Computed values

Formula; System; Functional; Remark; Stable charge state with the Fermi level at the VBM of orthorhombic Hf₀.₅Zr₀.₅O₂ [e]; Stable charge state (E_F at CBM of orthorhombic Hf₀.₅Zr₀.₅O₂) [e]
H interstitial near the o-Hf₀.₅Zr₀.₅O₂(100)/a-SiO₂ interface; within amorphous SiO₂, 1.8 Å off interface 1, attached to 1 O in charge state q = +1, to 1 Si in charge state q = -1; TASK; "one site in one model; shallow levels aren't counted"; 1; -1